DFT results

With r2SCAN+rVV10, we obtain for In2Te3 in Imm2 a relative energy E_rel (reference: F-43m structure) of -47.22 meV/atom.
Calculations on NiZnAs in P4/nmm with RPA@r2SCAN yield a relative energy E_rel (reference: F-43m structure) of -16.58 meV/atom.